Computed values

HSE06//r2SCAN+rVV10 run on initially bare β-Si3N4(10-10), after adsorbing 4.5 Cl per nm², 1.32 nm² cell (remark: a rebuilt layer, which a real surface needn't reach) finished: E_CBM − E_vac for the slab's top half = -5.12 eV